DFT results

compound & symmetry & theory & result \\
\hline
Mg$_2$VBr$_6$ & C2/m & r2SCAN+U+rVV10 shifted to the HSE06 gap & long-wavelength refractive index 1.85; high-frequency dielectric constant 3.44; optical constant n at 589 nm 1.89; Δn (long-wavelength limit) 0.038; double refraction for 589 nm light 0.042; constringence 39 \\
Rb2GdInO4 & P-3m1 & r2SCAN shifted to the HSE06 gap & long-wavelength refractive index 1.89; high-frequency dielectric constant 3.59; optical constant n at 589 nm 1.93; Δn (long-wavelength limit) 0.078; double refraction for 589 nm light 0.084; constringence 31 \\
CsTl$_2$BS$_3$ & P2$_1$/m & r2SCAN+rVV10 shifted to the HSE06 gap & long-wavelength refractive index 2.44; high-frequency dielectric constant 5.93; optical constant n at 589 nm 2.65; Δn (long-wavelength limit) 0.320; double refraction for 589 nm light 0.477; direct absorption edge (α = 1 μm⁻¹) 2.71 eV \\
Li4Fe3GaO8 & R-3m & r2SCAN+U shifted to the HSE06 gap & long-wavelength refractive index 2.02; high-frequency dielectric constant 4.07; optical constant n at 589 nm 2.08; Δn (long-wavelength limit) 0.142; double refraction for 589 nm light 0.169; constringence 20 \\
Cs$_2$SrPbF$_6$ & Fm$\bar{3}$m & r2SCAN shifted to the HSE06 gap & long-wavelength refractive index 1.57; high-frequency dielectric constant 2.46; optical constant n at 589 nm 1.58; constringence 49; direct absorption edge (α = 1 μm⁻¹) 6.42 eV; calculated absorption edge offset above E$_g$ 0.28 eV \\
HgTi$_2$I$_6$ & C2/m & r2SCAN+U+rVV10 shifted to the HSE06 gap & long-wavelength refractive index 2.27; high-frequency dielectric constant 5.14; optical constant n at 589 nm 2.72; Δn (long-wavelength limit) 0.193; double refraction for 589 nm light 0.395; direct absorption edge (α = 1 μm⁻¹) 1.87 eV \\
sodium ditellurite & C2/c & r2SCAN shifted to the HSE06 gap & long-wavelength refractive index 1.94; high-frequency dielectric constant 3.75; optical constant n at 589 nm 1.99; Δn (long-wavelength limit) 0.148; double refraction for 589 nm light 0.173; constringence 23 \\
KBr2F11 & I4/mcm & r2SCAN shifted to the HSE06 gap & long-wavelength refractive index 1.64; high-frequency dielectric constant 2.68; optical constant n at 589 nm 1.68; Δn (long-wavelength limit) 0.036; double refraction for 589 nm light 0.056; constringence 19 \\
AgCO$_3$ & C2/c & r2SCAN shifted to the HSE06 gap & long-wavelength refractive index 2.60; high-frequency dielectric constant 6.75; optical constant n at 589 nm 3.74; Δn (long-wavelength limit) 0.975; double refraction for 589 nm light 3.375; direct absorption edge (α = 1 μm⁻¹) 1.88 eV \\
AgPdF6 & P-1 & r2SCAN shifted to the HSE06 gap & long-wavelength refractive index 2.08; high-frequency dielectric constant 4.32; optical constant n at 589 nm 2.35; Δn (long-wavelength limit) 0.212; double refraction for 589 nm light 0.345; direct absorption edge (α = 1 μm⁻¹) 2.22 eV \\
C12H8MnN6O5 & P-1 & r2SCAN+rVV10 shifted to the HSE06 gap & long-wavelength refractive index 1.78; high-frequency dielectric constant 3.16; optical constant n at 589 nm 1.82; Δn (long-wavelength limit) 0.305; double refraction for 589 nm light 0.339; constringence 20 \\
NaBa$_2$NpO$_6$ & C2/m & r2SCAN shifted to the HSE06 gap & long-wavelength refractive index 1.98; high-frequency dielectric constant 3.94; optical constant n at 589 nm 2.04; Δn (long-wavelength limit) 0.021; double refraction for 589 nm light 0.022; constringence 24 \\